| Compound | Symmetry | System | Method | Remark | Result |
|---|---|---|---|---|---|
| Nb14S5(1 0 0) surface | Pnma, No. 62 | - | r2SCAN meta-GGA | on (100), next to Nb | r2SCAN activation energy for dissociation of adsorbed H2 0.02 eV; dissociative chemisorption energy of H2 with fragments on neighbouring sites at the r²SCAN level -2.27 eV; ETS for H2 dissociation in r2SCAN -0.44 eV |
| NbCu2Au15In2 | C2/m | (32-1) surface | r2SCAN meta-GGA | on (32−1), next to Nb | r2SCAN activation energy for dissociation of adsorbed H2 0.29 eV; ETS for H2 dissociation in r2SCAN -0.28 eV |
| InNa5O4(1 0 1) surface | Pmmn, No. 59 | - | r2SCAN meta-GGA | on (101), nearest to O | r2SCAN activation energy for dissociation of adsorbed H2 0.05 eV; ETS for H2 dissociation in r2SCAN -0.15 eV |
| Ni5Cu6Ga | P63 | (0001) surface | r2SCAN meta-GGA | on the Ni2Ga side of (0001), next to Ni | r2SCAN activation energy for dissociation of adsorbed H2 0.11 eV; ETS for H2 dissociation in r2SCAN -0.10 eV; dissociative chemisorption energy of H2 with fragments on neighbouring sites at the r²SCAN level -0.67 eV |
| Mo2N6Pd2Ta5(0001) surface | P3m1, No. 156 | - | r2SCAN meta-GGA | on the second side of (0001), next to Pd | r2SCAN activation energy for dissociation of adsorbed H2 0.19 eV; ETS for H2 dissociation in r2SCAN -0.08 eV; dissociative chemisorption energy of H2 with fragments on neighbouring sites at the r²SCAN level -0.76 eV |
| Ir4Ge3Sb6Se3 | R-3 | (02-21) surface | r2SCAN meta-GGA | on (02−21), next to Ir | r2SCAN activation energy for dissociation of adsorbed H2 0.00 eV; dissociative chemisorption energy of H2 with fragments on neighbouring sites at the r²SCAN level -1.29 eV |
| Mg5N8Ta3(01-12) surface | R-3m, No. 166 | - | r2SCAN meta-GGA | on the Mg3TaN4 side of (01−12), next to N and Ta | r2SCAN activation energy for dissociation of adsorbed H2 0.37 eV; H2 dissociation barrier starting from the gas-phase molecule at the r2SCAN level 0.3 eV; ETS for H2 dissociation in r2SCAN 0.30 eV |
| SrPdAs | P63/mmc | (10-12) surface | r2SCAN meta-GGA | on (10−12), next to Pd | r2SCAN activation energy for dissociation of adsorbed H2 0.06 eV; ETS for H2 dissociation in r2SCAN -0.12 eV |